Computed values

| Formula | Space group | Case | Theory | Remark | Computed band-gap energy [eV] |
|---|---|---|---|---|---|
| Rb2ReBr6(111) surface | Fm-3m | slab thickness = 12.1 Å | HISS | not the ground state | 3.7 |
| Ba2AgSi | - | (11-20) thin film, approximately 9 Å thick, indexed in the ordered unit cell, with Cu on the outermost Ag sites | r2SCAN meta-GGA | doubtful: the cells may be in different spin or electronic states, so their differences needn't come from the stated change | 0.3 |
| AgCu2PSe4 | I-42m | (100) surface, 5.7 Å film | HSE06 hybrid DFT | - | 2.4 |
| CoI3 | R-3 | - | DFT-LDA | - | 0.6 |
| Zr3Mn3Ge2Si(10-10) surface | P-62m | slab thickness = 5.7 Å | HSE06 hybrid DFT | - | 0.0 |
| VMnFeGa | F-43m | - | r2SCAN meta-GGA | doubtful | 0.0 |
| BaAg2GaSn | P4/nmm | - | vdW-DF3-opt2 | - | 0.0 |
| GdMnSi | P4/nmm | - | GGA-PBEsol | - | 0.0 |
| Y5GeTe4 | I4/m | - | HSEsol | - | 0.0 |
| Ni3Sb | Pm-3m | - | HSE03 | - | 0.0 |
| Cs2MnSnTe4(001) surface | Fddd | slab thickness = 19.0 Å | HISS | - | 1.8 |
| SnSTe | Pmc21 | - | rev-vdW-DF2 | doubtful: two programs disagree under rev-vdW-DF2 | 0.0 |